First-principles data

formula; space group; case; functional; result
orthorhombic MgO; Ibam; As-for-O substitution (site 2 of 3), substitution level 1/24; revTPSS; "M_tot per cell 1 μB; highest spin magnetic moment among all atomic sites 0.333 μB"
Hf2Sn3S9Se; Cm; sheet, 1 layer; r2SCAN+D3(BJ); ionization energy 6.60 eV